WC run on Ag2PdAu9 (space group C2/m) finished: calculated band gap = 0.00 eV
HSE06 run on Ge2O6SnZn (space group R3, #146), R3 ordered phase, 58% dissimilar pairs finished: calculated band gap = 1.77 eV
HSE06 run on CdPb3SeTe3 (space group Cm, #8), pressurized to 2 GPa finished: calculated band gap = 0.79 eV
PBEsol run on CoCuTi4 (space group P4/mmm, #123), under biaxial strain of +1% in the (110) plane finished: calculated band gap = 0.00 eV
B1WC run on C2H6N10O2 (space group P-1, #2) finished: calculated band gap = 4.70 eV
HSE06 run on AgCaSi2Zn (space group C2, #5) finished: calculated band gap = 0.00 eV
PBEsol run on AgAlSr2 (space group P21/m, #11) finished: calculated band gap = 0.00 eV
r2SCAN+D3(BJ) run on 2H-niobium(IV) selenide, under uniaxial strain of +4.5% in the [1-100] direction finished: calculated band gap = 0.00 eV; vs experiment: unstrained NbSe2 (2H, P63/mmc): band gap 0 eV (a metal, no gap)
DD-r2SCANH run on carbon disulphide (space group P42/mnm, #136), pressurized to 3 GPa finished: calculated band gap = 4.00 eV
GW (G₀W₀@PBE) run on rutile magnesium difluoride (space group P42/mnm, #136), under biaxial strain of -1% in the (001) plane finished: calculated band gap = 11.61 eV; vs experiment: unstrained MgF2 (P42/mnm): optical gap 11.8 eV (single crystal, approximate one-photon absorption edge)
mBEEF run on S4Te2Ti3 (space group P-3m1, #164), under biaxial strain of -1.5% in the (0001) plane finished: calculated band gap = 0.00 eV
HSE06 run on BiCu2InSn (space group C2/m, #12) finished: calculated band gap = 0.00 eV
r2SCAN+D3(BJ) run on S6Te2TiW3 (space group Imm2, #44) finished: calculated band gap = 0.00 eV
rev-vdW-DF2 run on ordered Sn0.75Ge0.25Te (space group Pmmm, #47) finished: calculated band gap = 0.00 eV
DD-r2SCANH run on Bi3Li4SbSr4 (space group I4mm, #107), under uniaxial strain of +1.5% in the [100] direction finished: calculated band gap = 1.45 eV
HSE06 run on wurtzite-kesterite Ag2S4SiZn, under uniaxial strain of +3% in the [010] direction finished: calculated band gap = 2.93 eV; vs experiment: unstrained Ag2S4SiZn (Pc): optical gap 3.28 eV
GW (G₀W₀@r2SCAN) run on Ga2N7Sc3Y2 (space group R3m, #160) finished: calculated band gap = 1.04 eV
rSCAN run on Hg2PbSe2Te (space group P3m1, #156) finished: calculated band gap = 0.00 eV
HSE06 run on ordered Sc0.75Al0.25N (space group P2/m, #10) finished: calculated band gap = 1.28 eV
TM run on MgHgPb2As4 (space group I-4), +1% biaxial strain in the (001) plane, other dimensions held finished: calculated band gap = 0.00 eV
r2SCAN0 run on dimagnesium titanate (space group Imma, #74) finished: calculated band gap = 6.24 eV
r²SCAN run on AgCo2Nb (space group P4/mmm, #123), P4/mmm ordered phase, 67% dissimilar pairs finished: calculated band gap = 0.00 eV
HSE06 run on Ge2MgS2Te (space group P-3m1, #164) finished: calculated band gap = 0.94 eV
PBEsol+SOC run on Sc2CrNi9 (space group P4/mmm), +1% uniaxial strain along [001] finished: calculated band gap = 0.00 eV